Q: What does TASK give for near-interface N_O in an a-SiO2/a-InGaZnO4 stack (1.1 Å into the amorphous InGaZnO4 from interface 2) (remark: one site in one model; one charge is only metastable; the defect moves or rebonds away from this site; includes a wider rearrangement of the stack; an unsure charge correction; the same calculation in HSE06 missed its lab check)?
A: The defect level (+4/+3) above EV of a-InGaZnO4 is 3.55 eV.